triclinic K3TaNb2B6O18 in P-1, No. 2 by DD-r2SCANH with spin-orbit coupling → calculated band gap 6.1 eV
monoclinic SrCaO4 in C2/m, No. 12 by HSE06, on the structure from r2SCAN, of the electrons alone, at long wavelengths → birefringence in HSE06 0.087, refractive index in HSE06 1.736